Calculated properties

Task: estimate the HSE06 hybrid DFT result for Fr<sub>3</sub>NaCd<sub>2</sub>F<sub>9</sub> [P-3m1].
Answer: sizes of the largest moments within atomic spheres (F) 0.12 μB and sizes of the largest moments within atomic spheres (Cd) 0.10 μB